{"compound": "rhombohedral LaAlO3", "space_group": "R-3c", "system": "Sr on La's site next to interstitial H, charge 0, atom: Sr with 1 H at 2.27 Å, 12 O at 2.53 to 2.97 Å and 1 Al at 3.13 Å, part of the defect", "method": "PBEsol ΔSCF on r²SCAN geometries", "remark": "such values missed their lab check, which had only other elements", "Sr 3d BE shift referenced to the strontium-on-lanthanum defect with charge -1 [eV]": 0.12}
{"compound": "V_O with NH added near the HfO2/Si(001) interface", "system": "0.3 Å into the amorphous HfO2 from interface 1, the upper (001) face of Si against HfO2", "method": "r2SCAN meta-GGA", "remark": "one site in one model; one charge is only metastable; the passivant doesn't stay bonded at the defect; its rebonding leaves an atom further out short of a bond; the same calculation in HSE06 missed its lab check", "Et − Ev (0/-1), Si [eV]": 2.19}
{"compound": "non-crystalline In–Ga–Zn oxide with [In]:[Ga]:[Zn] = 1:1:4", "system": "O atom (bonded to 4 Zn; 2.91 Å from the defect) at interstitial H (charge -1; as H on metal; nearest metals Zn at 1.8 Å, Ga at 1.8 Å, Zn at 2.2 Å, Zn at 2.5 Å and Zn at 2.7 Å)", "method": "LAK on r²SCAN geometries", "remark": "such values missed their lab check; a learned potential made the glass; usually not the lowest form at this charge", "¹⁷O quadrupolar coupling constant C_Q [MHz]": 1.61}
{"compound": "gaseous InOBr", "system": "name: bromooxoindium", "method": "binary-encounter-Bethe (BEB) theory on G0W0 levels//ωB97X-D3(BJ)", "remark": "not checked against measurements", "electron-impact TICS at 10 eV [Å²]": 0.0459, "electron-impact TICS at 12 eV [Å²]": 0.510, "electron-impact TICS at 15 eV [Å²]": 2.03, "electron-impact TICS at 20 eV [Å²]": 4.29, "electron-impact TICS at 30 eV [Å²]": 7.11, "electron-impact TICS at 50 eV [Å²]": 9.57}
{"compound": "near-interface interstitial O atom in the Al2O3-on-GaN(0001) stack", "system": "5.1 Å into the amorphous Al2O3 from interface 2, the N face, (000-1), of GaN against Al2O3, bonded to 2 Al + 1 O at charge 0, bonded to 3 Al at charge -2", "method": "TASK", "remark": "one site in one model; shallow levels aren't counted", "preferred charge state in the p-type limit (Fermi level at the GaN VBM) [e]": 0.00, "stable defect charge state at EF = EC of GaN [e]": -2}
{"compound": "bixbyite In2O3", "space_group": "Ia-3, no. 206", "system": "Hf_{In}-Mg_{In} pair, in its lowest form at each charge", "method": "DD-r²SCAN", "remark": "not checked against measurements", "charge-state transition level (0/1+) referenced to the VBM [eV]": 0.90, "pressure dependence of the (+1/0) level above EV, d(ET − EV)/dP [meV/GPa]": -10, "pressure coefficient of the depth of the (+1/0) charge transition level below the conduction band edge [meV/GPa]": 46}
{"compound": "single Zn adatom at a type-A step edge (square microfacet) of Ru(0001)", "method": "transition-state theory on r²SCAN+rVV10 with PBEsol's prefactor", "remark": "this method missed its lab check on barriers; the slab's magnetism may be an artefact; only a scale, as the barrier is under 3 kT", "intralayer hop rate per path on the terrace, 100 °C [s⁻¹]": 9.4e+10, "intralayer hop rate per path on the terrace, 250 °C [s⁻¹]": 2.2e+11, "intralayer hop rate per path on the terrace, 400 °C [s⁻¹]": 3.6e+11}
{"compound": "Sb-doped 2H-MoS2 (P63/mmc, 6.25% of S sites substituted, 2.3×10²¹ cm⁻³)", "system": "bulk layered crystal, periodic array of neutral dopants, at the undoped r2SCAN+rVV10 lattice, no spin-orbit coupling", "method": "r²SCAN on r²SCAN+rVV10 geometries", "remark": "not checked against measurements; its carriers are neither clearly free nor bound", "VBM shift upon doping, with host-core alignment [eV]": 0.179, "spectral weight PKm(k) of the valence band edge state [%]": 92, "fraction of the valence band edge state on antimony [%]": 4.8, "VB edge exchange splitting (minority spin minus majority spin) [eV]": 0.046, "change in CBM energy due to doping, with the host atom cores as reference [eV]": 0.007, "spectral weight retained by the conduction band edge [%]": 91}